Computed values

| Formula | Case | Functional | Remark | Domain wall width w_shear (FK model) [nm] |
|---|---|---|---|---|
| bilayer MoSSe along the AbA BcB → AbA CaC sliding path (bottom layer S-Mo-Se, top layer Se-Mo-S, read upward) | compressive normal stress of 8 GPa across the layers, letters run bottom to top, capital letters denote anions | DFT-LDA | the same calculation in r2SCAN+rVV10 missed its lab check | 1.86 |
| parallel-stacked WSi2N4 bilayer on the sliding path from AbBcBbA BcCaCcB to AbBcBbA CaAbAaC stacking | compressive normal stress of 4 GPa across the layers, letters run bottom to top, capital letters denote anions | DFT-LDA | the same calculation in r2SCAN+rVV10 missed its lab check | 4.97 |
| parallel two-layer GaSe with the top layer sliding from BccB to CaaC over an AbbA bottom layer | under +4% biaxial strain, stacking listed bottom to top, anions in uppercase | DFT-LDA | the same calculation in r2SCAN+rVV10 missed its lab check | 3.53 |
| antiparallel CdI2-type ZnBr2 bilayer along the AbC AcB → AbC BaC sliding path | stacking written from the bottom layer up, anion sites capitalized | DFT-LDA | the same calculation in r2SCAN+rVV10 missed its lab check | 3.42 |
| parallel-stacked MoGe2N4 bilayer on the sliding path from AbBcBbA BcCaCcB to AbBcBbA CaAbAaC stacking | stacking written from the bottom layer up, anion sites capitalized | DFT-LDA | the same calculation in r2SCAN+rVV10 missed its lab check | 6.32 |
| bilayer WSSe along the AbA BcB → AbA CaC sliding path (bottom layer Se-W-S, top layer S-W-Se, read upward) | compressive normal stress of 1 GPa across the layers, letters run bottom to top, capital letters denote anions | r2SCAN+rVV10 | this method missed its lab check | 3.68 |